1. KInI2 [R3m]: DFT-PBEsol volume per atom 41.9 Å³/atom
2. Ca2Co2BSi [Immm, no. 71], (100)-plane biaxial strain: -2%: DFT (LDA) DOS within ~0.2 eV of E_F 0.466 states/eV per atom, ⟨σ_∥⟩ (tension positive) -3.211 GPa
3. NbNi [P4/mmm]: DFT-PBEsol c13 160.8 GPa, c33 320.1 GPa, c44 115.2 GPa, directionally averaged bare plasma frequency 6.692 eV, Drude ħω_p (ab-plane component) 6.780 eV, intraband plasma energy for polarisation parallel to the c axis 6.513 eV
4. L12 Pt3Ni [Pm-3m]: HSEsol total magnetic moment per atom 0.60 μB per atom
5. In2GaN3 [Imm2, no. 44]: vdW-DF3-opt2 volume per atom 14.3 Å³/atom
6. TaNbMn [Imma, no. 74]: HISS (remark: doubtful: the cell isn't fully relaxed) calculated electronic band gap 0.00 eV
7. CuGa3P2Te2 [P-4m2, no. 115]: DFT-PBEsol volume per atom 23.2 Å³/atom
8. ordered InP0.75As0.25 [P3m1, no. 156]: SevenNet-l3i5+D3(BJ) (machine-learned potential) enthalpy of formation -0.17 eV atom⁻¹
9. ZrTi2SSe5 [P3m1, no. 156]: rVV10 DOS within ~0.2 eV of E_F 0.266 states/eV per atom, modulus of rigidity (Hill average) 22.86 GPa, E_VRH 56.82 GPa, c11 106.6 GPa, c12 25.40 GPa, c13 14.08 GPa
10. ordered Mo0.5W0.5Pt5 [C2/m, no. 12]: vdW-DF2 DOS within ~0.4 eV of E_F 1.138 states/eV per atom
11. MgBeSi2P4 [I-4, no. 82]: DFT-r2SCAN length of lattice vector a 5.368 Å, c-axis length 10.42 Å, volumetric mass density 2.360 g/cc, average nearest-neighbor distance 2.269 Å
12. Cs2CdSeS [Ima2]: DFT (LDA) enthalpy of formation -1.08 eV atom⁻¹